{"formula": "Fe2GaN", "sg": "P21", "case": "(010) biaxial strain, ε = +3%", "xc": "DFT (PBEsol)", "mean atomic volume [Å^3/atom]": 10.7}
{"formula": "SnSi2", "sg": "Fm-3m", "xc": "DFT (PBE)", "mean atomic volume [Å^3/atom]": 23.5}
{"formula": "O6SnSr2Zr", "sg": "Amm2", "xc": "DFT (PBEsol)", "mean atomic volume [Å^3/atom]": 13.8}
{"formula": "Si2GeSn", "sg": "Cm", "xc": "DFT (PBEsol)", "mean atomic volume [Å^3/atom]": 23.7}